(10-10) LaCl3 surface, reaction La(CH3)* + Cl* + CH4(g) → La(CH3)2* + HCl(g) at a top La atom (originally bonded to 8 Cl), 1.96 nm² cell | rev-vdW-DF2//r2SCAN+rVV10 (remark: not checked against measurements) | ligand uptake energy (negative = exothermic) 2.92 eV
isolated neutral Nb–La atom pair, lowest electronic state found, head-on collision, by centre-of-mass energy | scalar-relativistic LDA (remark: not checked against measurements) | distance of closest approach r0 at E = 1 eV 1.786 angstrom | distance of closest approach r0 at E = 3 eV 1.738 angstrom | distance of closest approach r0 at E = 10 eV 1.628 angstrom | distance of closest approach r0 at E = 30 eV 1.457 angstrom | distance of closest approach r0 at E = 100 eV 1.211 angstrom | distance of closest approach r0 at E = 300 eV 0.962 angstrom
wurtzite zinc monoxide (P6_3mc), P_Zn center, charge +3, no free-carrier scattering, 1e20 defects/cm³ | r2SCAN + T-matrix and Boltzmann transport (remark: this method missed its lab check on dopants that give free carriers; the defect's scattering is probably a little low) | average inverse relaxation time for phonon-defect scattering at 1.5 THz 8.6 ns⁻¹ | average inverse relaxation time for phonon-defect scattering at 2 THz 120 ns⁻¹ | average inverse relaxation time for phonon-defect scattering at 3 THz 130 ns⁻¹ | average inverse relaxation time for phonon-defect scattering at 4 THz 120 ns⁻¹
amorphous SiO2, one CO molecule, at one cell's bottleneck, in a ring of 9 Si and 9 O atoms, centred 2.56 Å from the nearest atom of the undisturbed glass, closest contact C to O 2.74 Å | r2SCAN on r2SCAN+rVV10 geometries (remark: not checked against measurements; a learned potential made the glass) | ETS − E_gas for permeation (TS: highest point of the easiest path through the glass, gas: free-gas reference state) 0.21 eV | migration barrier from the lowest-energy site to the highest saddle point on the most favorable path through the glass 0.31 eV
isolated neutral Xe–Pb atom pair, lowest electronic state found, classical scattering by the repulsive part of the potential, Pb striking Xe at rest, by laboratory energy | scalar-relativistic r2SCAN (remark: not checked against measurements) | nuclear stopping cross section per target atom at a projectile energy of 258 eV 794 eV Å² | nuclear stopping cross section per target atom at a projectile energy of 773 eV 1520 eV Å² | nuclear stopping cross section per target atom at a projectile energy of 2578 eV 2920 eV Å² | nuclear stopping cross section per target atom at a projectile energy of 7734 eV 4860 eV Å²
β-gallium sesquioxide (C2/m), N_O-C_O pair, charge 0, spin 1/2, on the O site with 3 Ga at a mean 1.87 Å and the O site with 3 Ga at a mean 1.87 Å, about Cs symmetry, nucleus: Ga with 4 O at 1.84 to 1.87 Å, 4.75 Å from the atom with the most spin, mean of 2 alike | r2SCAN on HSE06 geometries (remark: this charge is never the stable one) | ⁶⁹Ga quadrupolar coupling constant CQ 15.0 MHz | Voronoi spin population of the atom 0.003 electrons
aqueous cleavage of the Si-O bond of Si(CH2SiH3)(OH)2-OSiH3 (a cluster model of a low-k film or a silane's monolayer) by HF, 3 further explicit waters, etchant at 1 mol/L, associative path | B3LYP-D4/C-PCM (remark: this method missed its lab check) | ΔG(lower → upper point) at T = 25 °C using the barrier-determining pair from ωB97M-V 72.8 kJ mol⁻¹
isolated neutral In–Os atom pair, lowest electronic state found, head-on collision, by centre-of-mass energy | scalar-relativistic LDA (remark: not checked against measurements) | distance of closest approach r0 at E = 300 eV 0.984 angstrom | distance of closest approach r0 at E = 1000 eV 0.743 angstrom | distance of closest approach r0 at E = 3000 eV 0.548 angstrom
an interstitial H2 molecule in amorphous In-Ga-Zn oxide (In:Ga:Zn = 2:1:1), mean over sites beside voids | HSE06 (relaxed in HSE06) + transition-state theory with r2SCAN prefactors (remark: a learned potential made the glass; not checked against measurements) | log₁₀(k/s⁻¹) of the lowest-barrier H2 migration hop at 100 °C, q = 0 -0.7 | log₁₀(k/s⁻¹) of the lowest-barrier H2 migration hop at 250 °C, q = 0 3.2 | log₁₀(k/s⁻¹) of the lowest-barrier H2 migration hop at 400 °C, q = 0 5.3
amorphous sp²-bonded BN, reaction B-N + NH3 → B-NH2 + H-N of one molecule with one B-N bond, at one 1.5 Å bond picked as typical, with the attacked B bonded to 3 N, and the leaving N to 3 B at angles of 114° and 115° to the bond | PBE0-D3(BJ) on r2SCAN+rVV10 geometries (remark: barely checked against measurements; the glass is a bond-switching model; other bonds change too; probably about 0.2 eV too low, to judge by coupled cluster on molecules; the highest of 2 saddles; includes the molecule's move from another atom, where it may react more easily) | transition-state energy above the molecule's lowest state beside the bond 1.71 eV
freestanding HfO2 membrane with (112) faces and 8 cation layers, derived from the tetragonal P42/nmc polymorph, indexed on a 3.6 × 3.6 × 5.2 Å cell, with 3 × (O replaced by 2 F) on each face per 36 Å² cell | r2SCAN+rVV10 (remark: not checked against measurements; the film left that phase as it relaxed, and what it became depends on the search) | relative change in interlayer spacing from the bulk value for cation layers 1 and 2 (layer 1 at the surface, mean of the two faces) -3.9 % | relative change in interlayer spacing from the bulk value for cation layers 2 and 3 (layer 1 at the surface, mean of the two faces) 8.9 % | relative change in interlayer spacing from the bulk value for cation layers 3 and 4 (layer 1 at the surface, mean of the two faces) 5.9 % | relative change in interlayer spacing from the bulk value for cation layers 4 and 5 (layer 1 at the surface, mean of the two faces) -0.1 %
reactant-side complex (gas-phase ligand exchange, MoO2Br2 + BH3 → MoH(O)2Br + BH2Br), singlet | ωB97X-D3(BJ) | S − ΣS(free reactants) at 298 K, 1 bar -146.0 J/(mol K) | Mo–B distance for the extra bond between the two reactants 2.39 angstrom | Mayer bond order of the additional Mo–B bond between the two reactants 0.28 | O–B distance for the extra bond between the two reactants 1.47 angstrom | Mayer bond order of the additional O–B bond between the two reactants 0.85 | net Hirshfeld charge on the first reactant moiety 0.09 e
first transition state in the aqueous cleavage of the Ge-Ge bond of GeH2(OH)-GeH3 (a cluster model of germanium) by HF2⁻, 3 further explicit waters, etchant at 1 mol/L, direct path with no adduct; at this point: Ge-F forms and Ge-Ge breaks | B3LYP-D4/C-PCM (remark: the vibrations don't confirm a saddle) | Ge–Ge distance to the leaving group 3.441 angstrom | magnitude of the imaginary wavenumber 28 cm⁻¹ | forming Ge–F bond distance 1.839 angstrom | angle of the bond being formed to the leaving-group bond 173 deg
the reaction Al(C2H5)2Br* → Al(C2H5)2* + Br* on Al-terminated Al3Ti(110) | RPBE//rev-vdW-DF2 (remark: only an estimate, as no saddle converged; a reactant or product has no intact minimum) | transition-state energy referenced to the vapor-phase reactant -0.26 eV
zinc blende GaN with Ca on 16.7% of the cation sites and Ge on 16.7% of the cation sites, stress-free, one quasi-random Ga32Ca8Ge8N48 cell | r2SCAN+rVV10 | volume per cation site 24.33 Å3
monoclinic ZrO2 (P21/c), Mg on Zr's site next to interstitial H, in its lowest form at each charge | DD-r2SCAN (remark: the pair may not be bound; not checked against measurements) | (1-/3-) CTL above the VBM 5.01 eV | pressure coefficient of ε(-1/-3) − EV 22 meV/GPa | pressure coefficient of the depth of the (-1/-3) charge transition level below the conduction band edge -20 meV/GPa
STHs (O-O peroxide defect, q = +2) in a-In-Zn-O (In/Zn = 1/2) | r²SCAN (remark: a learned potential made the glass; not checked against measurements, and a related check on crystals missed) | standard deviation σ of the defect transition level between charge states +2 and 0, over sites at the VB top 0.14 eV | standard deviation of the (+2/0) charge transition level above the VBM, across sites at the top of the valence band 0.10 eV
MoP (molybdenum monophosphide) (P-6m2), freestanding 1.12 nm (10-10) film, 8 atomic layers, unlike faces with the top one P-terminated, with 9.7 N atoms/nm² adsorbed in an ordered layer on the top face | PBEsol + non-self-consistent spin-orbit coupling on rescaled r2SCAN geometries | DOS at EF per conductor atom 0.457 states/(eV atom)
RhCp adsorbed on Rh(111) precovered with 7.9 CO per nm², 1.01 nm² cell | optB88-vdW//rev-vdW-DF2 (remark: the same calculation in rev-vdW-DF2 missed its lab check on clean surfaces) | ΔEf (vs. Rh(s), CH4(g), H2(g)) 4.70 eV | change in E_ads with respect to the pristine surface (positive = less strongly bound) -0.33 eV
amorphous TiO2 with 4.1×10¹⁴ OH/cm², reaction O-H* + HfCpCl3 → O-HfCl3* + CpH (HfCpCl3 = trichloro(cyclopentadienyl)hafnium), 1.46 nm² cell | r2SCAN+rVV10 (remark: not checked against measurements; one patch of a glass that a learned potential made) | adsorbed-product state energy with respect to the isolated reactants -1.11 eV | overall energy change of reaction from isolated reactants to isolated products -0.47 eV | desorption energy E_des of the gas-phase product 0.64 eV
Au (gold) (Fm-3m), freestanding 2.38 nm (111) film, 10 atomic layers | r²SCAN | N(EF) 0.282 states/(eV atom)
fluorinated α-Al2O3(0001), with 15.3 F per nm², ligand transfer F* + AlCl(CH3)2 → Cl* + AlF(CH3)2, which hands Cl to a top Al atom (originally bonded to 3 O and 3 F; already with 2 Cl in place of as many F), 1.37 nm² cell | HSE06-D3(BJ)//r2SCAN+rVV10 (remark: not checked against measurements; a state may be metastable) | net reaction energy including product desorption, relative to the separated reactants, for the lowest-energy surface form found 1.05 eV
ion-pair process e⁻ + MnCl(CO)3 → [MnCl(CO)2]⁻ + [CO]⁺ + e⁻ (gas phase) | PBE0-D3(BJ)//ωB97X-D3(BJ) (remark: not checked against measurements; the double hybrid and the other functionals disagree; a ground state's spin is unsure) | thermochemical onset at 0 K 12.98 eV
N dangling bond (backed by two Si) near the interface of nitrided SiO2 on Si0.75Ge0.25(110) strained to Si, 0.3 Å into the amorphous SiO2 from interface 2, total charge 0, reaction: N• + H2 → N-H + H | HISS (remark: one path at one site in one model; the released atom ends up bonded, not free; the reactants have a lower arrangement; not checked against measurements) | barrier for the forward reaction 0.53 eV | energy difference between final and initial states, E_f − Ei -1.11 eV
yttrium-doped ZrO2 in the polar Pca2_1 phase, Y on 6.25% of cation sites with compensating V_O on 1.56% of O sites, (111) film at +1% biaxial strain, one quasi-random Zr30Y2O63 cell | r²SCAN (remark: not checked against measurements) | direction-averaged clamped-strain static permittivity 27.7 | out-of-plane static relative permittivity of the film, strain-clamped 26.8 | one third of the trace of the optical dielectric tensor 4.94 | κ along the long axis a (static, fixed strain) 22.3 | strain-clamped static dielectric constant εbb 29.2 | static k value along the polar c axis at fixed strain 31.7
reaction Ti(cyclo[CCHCHCHCH])* → Ti* + cyclo[CCHCHCHCH]* on Si-terminated C49-TiSi2(021) (axes a < c < b) | optB88-vdW//rev-vdW-DF2 (remark: the same calculation in rev-vdW-DF2 missed its lab check) | forward activation barrier from the adsorbed reactant 2.24 eV
CH-precovered Ru(0001) (9.8 CH per nm²) with adsorbed HCN, 1.02 nm² cell | optB88-vdW//rev-vdW-DF2 (remark: the same calculation in rev-vdW-DF2 missed its lab check on clean surfaces) | surface binding energy of the adsorbate, Eb (negative if bound) -1.28 eV | change in E_ads with respect to the pristine surface (positive = less strongly bound) 0.58 eV
amorphous mixed oxide of indium, gallium and zinc in the atomic proportions 3:1:2, O atom (bonded to 3 Ga; 3.04 Å from the defect) at an O vacancy (charge +2; the missing O was bonded to 2 In and 1 Ga; nearest metals In at 2.3 Å, In at 2.4 Å, Ga at 2.6 Å, Zn at 3.4 Å and Ga at 3.5 Å) | LAK on r2SCAN geometries (remark: such values missed their lab check; a learned potential made the glass) | C_Q (e²qQ/h) of ¹⁷O 6.06 MHz
AlN(10-10), with one F on each top Al and one H on each top N, after adsorbing 8.6 HF per nm², 0.93 nm² cell | r2SCAN+rVV10 (remark: a rebuilt layer, which a real surface needn't reach; from a provisional projection) | pre-modification mean ICOHP of the back bonds to Al that survive, at surface N that becomes bonded to 1 added H -5.67 eV | mean ICOHP per intact N–Al back bond in the modified surface, surface N carrying 1 added H -5.50 eV
a single Mo adatom at an A step (with a square microfacet) of Ir(111) | transition-state theory on RPBE with r2SCAN+rVV10's prefactor (remark: the same calculation in r2SCAN+rVV10 missed its lab check on barriers) | terrace site-to-site jump frequency per path at 25 °C 1000 s⁻¹ | terrace site-to-site jump frequency per path at 100 °C 84000 s⁻¹ | terrace site-to-site jump frequency per path at 250 °C 1.3e+07 s⁻¹ | terrace site-to-site jump frequency per path at 400 °C 2.2e+08 s⁻¹
gas-phase reaction Ni(CH2CHCH2)Cp → Ni + cyclo[CH(CH2CHCH2)CHCHCHCH] | r2SCAN+rVV10//PBE0-D3(BJ) (remark: the same calculation in ωB97M-V missed its lab check on main-group barriers; the saddle lies below the separated products; the products need a change of spin) | enthalpy barrier at 298 K for one step 181.7 kJ mol⁻¹
polar o-Hf0.5Zr0.5O2 co-doped on the cation sublattice with Sc (12.5%) and Nb (12.5%), stress-free, one quasi-random Hf12Zr12Sc4Nb4O64 cell, single domain, axis 1 the long one and 3 along the polarization as counted from fluorite | HSE (remark: not checked against measurements) | elastic tensor component C11 306 GPa | elastic tensor component C22 391 GPa | elastic tensor component C33 387 GPa | elastic tensor component C23 121 GPa | elastic tensor component C13 77 GPa | elastic tensor component C12 111 GPa